At the DFT (r2SCAN) level, an O vacancy close to the o-Hf0.5Zr0.5O2(100)/a-SiO2 heterointerface (5.9 Å from interface 1, on the orthorhombic Hf0.5Zr0.5O2 side) (remark: one site in one model; shallow levels aren't counted) shows a stable charge with the Fermi level at the VBM of orthorhombic Hf0.5Zr0.5O2 of 2 e and a stable charge with the Fermi level at the CBM of orthorhombic Hf0.5Zr0.5O2 of -2 e.